Sc₄TiAs₅, thin (100)-oriented layer, ~8 Å thick ({310} of the parent cubic lattice) | HSE12s | theoretical band gap Eg 0.00 eV
NiSn₃ [P6₃/m, no. 176], (10-10) face, slab thickness = 12.2 Å | DFT-LDA | theoretical band gap Eg 0.00 eV